r²SCAN+rVV10 predicts that monoclinic MgIn5Te8 (space group C2) has a shear modulus of elasticity of 5.8 GPa and a Young's modulus E of 16.0 GPa.
DFT-r2SCAN predicts that Fe6Co (space group R-3) has a shear modulus of elasticity of 60.3 GPa, a Young's modulus E of 163 GPa and an A_U of 2.3.
DFT-r2SCAN predicts that tetragonal RhPd2In3 (space group P4/mmm) has a shear modulus of elasticity of 36.9 GPa, a Young's modulus E of 102 GPa, a Poisson ratio of 0.38, an A_U of 3.0 and a ratio of bulk modulus to shear modulus of 3.90.
r²SCAN+U predicts that monoclinic LaVO3 (space group P21/c) has a shear modulus of elasticity of 86.7 GPa, a Young's modulus E of 224 GPa, a Poisson ratio of 0.29, a bulk modulus of 176 GPa, an A_U of 0.20 and a ratio of bulk modulus to shear modulus of 2.05.
DFT-r2SCAN gives tetragonal ordered FeGa0.5Al0.5 (space group P4/mmm) a shear modulus of elasticity of 82.2 GPa, a Young's modulus E of 207 GPa and a density of 6.76 g/cm³.
DFT-r2SCAN predicts that HfFeNi4 (space group F-43m) has a shear modulus of elasticity of 75.4 GPa, a Young's modulus E of 201 GPa and an A_U of 0.10.
DFT-r2SCAN predicts that tetragonal BaNiPdGe2 (space group I-4m2) has a shear modulus of elasticity of 18.6 GPa, a Young's modulus E of 50.2 GPa, a Poisson ratio of 0.35 and an A_U of 1.8.
DFT-r2SCAN gives tetragonal Sr2CuGa3Al4 (space group P-4m2) a shear modulus of elasticity of 28.7 GPa and an A_U of 0.51.
DFT-r2SCAN predicts that tetragonal Sr2CaAu4Ga3 (space group P-4m2) has a shear modulus of elasticity of 18.0 GPa and an A_U of 0.21.
DFT-r2SCAN predicts that tetragonal Cu2AlSnSe4 (space group I-42m) has a shear modulus of elasticity of 8.8 GPa, a Young's modulus E of 25.2 GPa and an A_U of 19.
DFT-r2SCAN gives tetragonal Hf2FeIr (space group P4/mmm) a shear modulus of elasticity of 71.5 GPa, a Young's modulus E of 190 GPa and an A_U of 0.06.
DFT-r2SCAN predicts that monoclinic ZrTiN (space group C2/m) has a shear modulus of elasticity of 83.5 GPa and an A_U of 2.3.